formula, case, theory, result
monoclinic gallium(III) oxide, "(Ca(Ga)–Li(i)) defect complex, charge +1, spin 1/2, on the Ga site with 6 O at a mean 2.00 Å, about C1 symmetry, nucleus: Ca with 6 O at 2.14 to 2.31 Å, part of the defect, 2.31 Å from the atom with the most spin", hybrid DFT (HSE06), quadrupole coupling eQVzz/h of ⁴³Ca -3.97 MHz; field-gradient asymmetry η 0.61; net spin on the atom (in its Voronoi cell) -0.001 electrons; net s spin on the atom (in its PAW sphere) -0.001 electrons; net d spin on the atom (in its PAW sphere) -0.001 electrons
wurtzite gallium nitride, "(Ca(Ga)–Cd(Ga)) defect complex, charge -1, spin 1/2, about Cs symmetry, nucleus: Ca with 4 N at 2.21 to 2.25 Å, part of the defect, 2.24 Å from the atom with the most spin", DD-PBE0 on HSE06 geometries, quadrupole coupling eQVzz/h of ⁴³Ca -2.28 MHz; net spin on the atom (in its Voronoi cell) 0.034 electrons